r2SCAN-L predicts that BaCa2Pb in Cmcm (remark: doubtful: it includes the strain energy of another functional's geometry) has a formation energy from the elements of -0.45 eV atom⁻¹.
MS2 gives KSc2NbO6 in C2/m (remark: doubtful: it includes the strain energy of another functional's geometry) a formation energy from the elements of -3.09 eV atom⁻¹.
PET-OMat-S (machine-learned potential) predicts that AgCu2Al4 in R-3m has a formation energy from the elements of -0.07 eV atom⁻¹.
PBEsol gives CaMgSb2 in I4/mmm a formation energy from the elements of -0.67 eV atom⁻¹.
r2SCAN predicts that TaW4 in I4/m has a formation energy from the elements of -0.08 eV atom⁻¹.
RPA@r2SCAN gives BaSrSeTe in R3m a formation energy from the elements of -2.19 eV atom⁻¹.
MS-PBEl gives Ca2ScBiO6 in Fm-3m a formation energy from the elements of -2.23 eV atom⁻¹.
WC predicts that ordered In2.5Ga0.5Se4 in I-4 (remark: doubtful: it includes the strain energy of another functional's geometry) has a formation energy from the elements of -0.49 eV atom⁻¹.